Computed values

Within r²SCAN, the O_N defect (site 2 of 2) in magnesium carbodiimide (MgCN₂) in Pnma (1 out of 16) is found to have a net spin magnetic moment per cell of 1 Bohr magnetons and a max. atomic spin moment ms of 0.215 Bohr magnetons.